DFT results

## iron(III) antimonate (No. 109)
r2SCANh results
E_f: -1.7 eV per atom

## PtBiSb (Pca21)
r2SCAN+rVV10 results
E_f: -0.4 eV per atom